Formula	Symmetry	Theory	Wavelength of the dip in R(λ) [nm]	R_min at the reflectivity dip [%]
Ca3 Ge4 Pd2	C2/m	r²SCAN	520	43
Cu1 Sc1 Te2	P2/m	r²SCAN+rVV10	550	37
Al1 Hf2 Sn3	Amm2	r²SCAN	540	52
Er2ReC2	Pnma	r²SCAN	480	40
Bi1 Ca2 Pd4 Sb3	P-4m2	r²SCAN	480	28
Ca2ZnGa7	P-4m2	r²SCAN	740	51
Sc2PtAu	P4/mmm	r²SCAN	460	17
Al4 Ca2 Cu1 Zn3	P-4m2	r²SCAN	610	50